SnBSe3 (space group #1) | r²SCAN+rVV10 | calculated band gap: 0.91 eV
W4BeB3 (space group #25) | DFT-r2SCAN | imaginary part of the interband dielectric function at 0.5 eV: 72 | imaginary part of the interband dielectric function at 0.75 eV: 41 | imaginary part of the interband dielectric function at 1 eV: 34 | imaginary part of the interband dielectric function at 1.25 eV: 27 | imaginary part of the interband dielectric function at 1.5 eV: 24 | imaginary part of the interband dielectric function at 2 eV: 18
Ir3Te4Se2 (space group #12) | DFT-r2SCAN | average atomic basin volume of iridium from Bader analysis: 19.8 Å3 | average atomic basin volume of tellurium from Bader analysis: 25.6 Å3 | average atomic basin volume of selenium from Bader analysis: 22.9 Å3
RbTlAgBr6 (space group C2) | DFT-HSE06 | calculated band gap: 1.16 eV
c-zirconium(IV) nitride | DFT-r2SCAN | energy separation between the two highest valence bands: 0.00 eV
CsRb2K3F6 (space group C2/m) | DFT-r2SCAN | nearest-neighbour bond length d(K–F): 2.63 Å | nearest-neighbour bond length d(Rb–F): 2.80 Å | nearest-neighbour bond length d(Cs–F): 2.90 Å
Ta2Nb3In (space group P4/mmm) | DFT-r2SCAN | intraband plasma frequency: 4.36 eV | root mean square (RMS) electron velocity on the Fermi surface: 4.14 ×10⁵ m/s | ρλ: 11.6 ×10⁻¹⁶ Ω m² | minimum unscreened plasma frequency: 3.24 eV | largest principal plasma frequency: 4.82 eV | ρλ along the most favorable axis: 9.81 ×10⁻¹⁶ Ω m²
Hf4In5Al2 (space group #10) | DFT-r2SCAN | volume per atom: 20.7 Å^3/atom
SrGaOsO5 (space group #15), 189Os Mössbauer spectrum | DFT-r2SCAN | isomer shift δ at the Os site referred to the iridium-189 source: 0.00 mm/s
triclinic bismuth nickelate | GW (G0W0 from r²SCAN) | calculated minimum direct band gap: 1.22 eV | energy separation between the spin-up and spin-down valence band maxima: 0.09 eV | absolute energy difference between the majority- and minority-spin CBMs: 0.07 eV | Z_VBM: 0.63 | quasiparticle weight at the conduction band minimum: 0.72
Pt4AuZn (space group #123) | DFT-r2SCAN | bulk modulus K: 223 GPa
Pd2AgGa6 (space group #12) | DFT-r2SCAN | average atomic basin volume of palladium from Bader analysis: 17.6 Å3 | average atomic basin volume of silver from Bader analysis: 17.2 Å3 | average atomic basin volume of gallium from Bader analysis: 16.5 Å3